{"compound": "zinc-blende InP", "space_group": "F-43m", "system": "interstitial H, charge +1, C3v symmetry, atom: the defect's H, with 1 P and 1 In as neighbours", "method": "DFT (r2SCAN)", "remark": "further local modes may be missing", "bond angle P-H-In [degrees]": 180}